zincblende GaN with 16.7% In cation substitution, σ = 0, single SQS configuration, Ga₄₀In₈N₄₈ | r²SCAN+rVV10 | volume per cation: 23.86 Å³
wurtzite Ga₀.₇₅Sc₀.₂₅N doped with 8.33% Al on the cation sites, σ = 0, single SQS configuration, Ga₃₂Sc₁₂Al₄N₄₈ | r²SCAN+rVV10 | volume per cation: 23.83 Å³ | lattice constant ratio (c/a): 1.585 | mean u parameter: 0.3843
rock salt Ga₀.₇₅Sc₀.₂₅N whose anion sites are 6.25% O and whose cation sites are 2.08% vacant, the vacancies compensating the O, σ = 0, single SQS configuration, Ga₃₅Sc₁₂N₄₅O₃ | r²SCAN+rVV10 | volume per cation: 19.71 Å³
monoclinic (P21/c) HfO2 with Al on 6.25% of the cation sites and Ta on 6.25% of the cation sites, clamped to the polar phase's (001) plane at +2% biaxial strain, in its own lowest orientation, one quasi-random Hf28Al2Ta2O64 cell | r²SCAN+rVV10 | volume per cation: 33.97 Å³ | average biaxial film stress σf (compressive negative): 0.8 GPa
Al₀.₆₇Sc₀.₃₃N with 16.7% cation-site B doping in the layered-hexagonal (h-BN-type) phase, layers held planar, -3% biaxial strain relative to the wurtzite phase's (0001) plane, one Al₂₄Sc₁₆B₈N₄₈ SQS cell | r²SCAN+rVV10 | volume per cation: 21.20 Å³ | lattice constant ratio (c/a): 1.609 | average biaxial film stress σf (compressive negative): -15.0 GPa
wurtzite AlN with Ge on 6.25% of the cation sites and compensating vacancies on 2.08% of the cation sites, stress-free, one quasi-random Al44Ge3N48 cell | r²SCAN+rVV10 | volume per cation: 20.84 Å³ | lattice constant ratio (c/a): 1.602 | mean u parameter: 0.3828
polar orthorhombic (Pca21) Hf0.25Zr0.75O2 with uncompensated vacancies on 4.69% of the O sites, stress-free, one quasi-random Zr24Hf8O61 cell | r²SCAN+rVV10 | volume per cation: 33.50 Å³ | mean displacement of the anions along the polar axis from the cubic fluorite positions: 0.315 Å
Y,Sc-codoped polar orthorhombic (Pca2_1) Hf₀.₅Zr₀.₅O₂ with Y on 6.25% and Sc on 6.25% of the cation sites and compensating vacancies on 3.12% of the O sites, σ = 0, single SQS configuration, Hf₁₄Zr₁₄Y₂Sc₂O₆₂ | r²SCAN+rVV10 (remark: the polar phase is strongly distorted) | volume per cation: 33.69 Å³ | mean displacement of the anions along the polar axis from the cubic fluorite positions: 0.166 Å
polar orthorhombic (Pca21) ZrO2, (001) film at -3% biaxial strain, lowest unconstrained path found for polarization reversal in 32 formula units | r²SCAN+rVV10 | cell volume per cation at the saddle point: 32.58 Å³ | calculated bandgap energy (at the transition state): 4.2 eV
Fe-substituted polar orthorhombic ZrO₂ with Fe on 6.25% of cation sites and 1.56% of the O sites vacant to compensate it, σ = 0, Zr₃₀Fe₂O₆₃ SQS (one configuration), lowest path found for P reversal of 32 f.u., no constraint on the path | r²SCAN+rVV10 | cell volume per cation at the saddle point: 33.86 Å³ | calculated bandgap energy (at the transition state): 2.1 eV
(Mg, Si)-codoped w-AlN with Mg on 16.7% and Si on 16.7% of cation sites, (0001) film, in-plane biaxial strain -3%, a single quasi-random Al₃₂Mg₈Si₈N₄₈ configuration | r²SCAN+rVV10 | volume per cation: 20.05 Å³ | lattice constant ratio (c/a): 1.677 | mean u parameter: 0.3735 | average biaxial film stress σf (compressive negative): -15.1 GPa
Ba-substituted polar orthorhombic Hf₀.₅Zr₀.₅O₂ with Ba on 3.12% of cation sites and 1.56% of the O sites vacant to compensate it, (111) film, in-plane biaxial strain +2%, a single quasi-random Zr₁₆Hf₁₅BaO₆₃ configuration | r²SCAN+rVV10 | volume per cation: 34.60 Å³ | mean displacement of the anions along the polar axis from the cubic fluorite positions: 0.268 Å | average biaxial film stress σf (compressive negative): 6.1 GPa
(Sr, Ti)-codoped w-AlN with Sr on 12.5% and Ti on 12.5% of cation sites, σ = 0, single SQS configuration, Al₃₆Sr₆Ti₆N₄₈ | r²SCAN+rVV10 | volume per cation: 23.25 Å³ | lattice constant ratio (c/a): 1.582 | mean u parameter: 0.3847
Mg-substituted polar orthorhombic HfO₂ with Mg on 3.12% of cation sites and 1.56% of the O sites vacant to compensate it, (001) layer, -1% biaxial strain, one quasi-random Hf₃₁MgO₆₃ structure, lowest polarization-inversion path found with no constraint on the path, 32 formula units | r²SCAN+rVV10 | cell volume per cation at the saddle point: 32.72 Å³ | calculated bandgap energy (at the transition state): 4.5 eV
(Ca, Hf)-codoped w-AlN with Ca on 16.7% and Hf on 16.7% of cation sites, σ = 0, single SQS configuration, Al₃₂Ca₈Hf₈N₄₈ | r²SCAN+rVV10 | volume per cation: 24.21 Å³ | lattice constant ratio (c/a): 1.559 | mean u parameter: 0.3898
Ca-substituted polar orthorhombic Hf₀.₅Zr₀.₅O₂ with Ca on 3.12% of cation sites and 1.56% of the O sites vacant to compensate it, (001) film, in-plane biaxial strain +3%, a single quasi-random Zr₁₆Hf₁₅CaO₆₃ configuration | r²SCAN+rVV10 | volume per cation: 35.15 Å³ | mean displacement of the anions along the polar axis from the cubic fluorite positions: 0.234 Å | average biaxial film stress σf (compressive negative): 11.0 GPa